Calculated properties

- amorphous InGaZnO4 of low density (5.24 g/cm³), Zn atom (with a share of the trapped electrons; neighbours O at 2.00, 2.07 and 2.14 Å; nearest metal Ga at 2.55 Å; 1.75 Å from the defect) at an O vacancy (charge 0; the missing O was bonded to 1 Ga and 2 Zn; nearest metals Ga at 1.6 Å, Zn at 1.7 Å, Zn at 2.1 Å, Zn at 2.9 Å and Ga at 3.0 Å): HSE06 ΔSCF on r2SCAN geometries (remark: not checked against measurements; a learned potential made the glass; includes a lasting rearrangement of the glass) Zn 2p core-level binding energy shift relative to the Zn average in the defect-free film -0.08 eV